compound; system; theory; remark; ΔE_rxn (separated reactants → adsorbed products) [eV]
OH/H-terminated Si0.5Ge0.5(100) (Si-OH and Ge-H on every dimer, alternating from side to side along the row); reaction O-H* + MoO2Cl2 → O-MoOCl2(OH)*, 1.22 nm² surface unit cell; r2SCAN+rVV10; "not checked against measurements; one random arrangement of the alloy"; -0.96